Simulation summary

| Formula | Space group | System | Functional | Remark | Result |
|---|---|---|---|---|---|
| RbNaMgO2 | C2/c | (001) surface, 4.6 Å film | r²SCAN | - | VBM depth below vacuum 3.42 eV |
| GaS (gallium(II) sulfide) | No. 166 | germanium at the gallium position ($\mathrm{Ge_{Ga}}$), 1/14 substitution | SevenNet-l3i5 (machine-learned potential) | doubtful: it includes the strain energy of another functional's geometry | substitution energy 0.75 eV |
| Mo$_{2}$Ir$_{5}$Pt | No. 38 | neutral missing molybdenum atom ($\mathrm{v_{Mo}}$) (site 1 of 2), 32-atom supercell | r²SCAN+SOC | - | density of electronic states g(E) within roughly 0.4 eV on either side of the Fermi level 0.644 states/eV per atom |
| Sr$_{2}$Ag$_{2}$Ga | No. 15 | (100) face, thickness t = 10.0 Å | optB88-vdW | - | density of electronic states g(E) within roughly 0.2 eV on either side of the Fermi level 0.650 states/eV per atom |
| BiMnSe3 | P21/m | (010) surface, 5.5 Å film | PBEsol+DMFT | - | largest persistent d-electron local moment in the paramagnet 3.484 μB; max. d-shell μ$_{inst}$ 3.676 μB |
| BaSrCaAg$_{3}$O$_{6}$ | No. 8 | - | HSE06 | - | compression modulus 90 GPa |
| L12 Pd3Sn | Pm-3m | Fe substituting for Pd, 1 in 24 | HSE06 | doubtful: the moment doesn't fit the electron count, so bands are partly filled on this k-mesh | calculated occupied-unoccupied gap 0.000 eV; total magnetization of the cell 3.256 μB; maximum spin magnetic moment on a single atom 3.494 μB |
| Ca$_{8}$Rh | No. 225 | - | PET-OMat-S (machine-learned potential) | - | v$_{L}$ (polycrystal) 3.834 km s⁻¹; polycrystalline shear wave velocity 2.054 km s⁻¹; Θ$_{D}$ (elastic) 202.1 K |
| Cs$_{5}$AuAs$_{2}$ | No. 166 | (11$\bar{2}$0) face, thickness t = 15.3 Å | vdW-DF3-opt2 | - | electron work function 2.39 eV |
| LiPoO$_{2}$Br | No. 11 | (010) face, thickness t = 6.1 Å | r²SCAN | - | conduction band minimum below the vacuum level 3.13 eV |
| Zr$_{5}$NbC$_{5}$ | No. 12 | sodium at the zirconium position ($\mathrm{Na_{Zr}}$) (site 1 of 3), 1/15 substitution | r²SCAN+D3(BJ)-ATM | - | density of electronic states g(E) within roughly 0.4 eV on either side of the Fermi level 0.294 states/eV per atom |
| TaSnSe$_{2}$ | No. 187 | (11$\bar{2}$0) face, thickness t = 10.2 Å | GGA-PBEsol | - | electron work function 4.21 eV |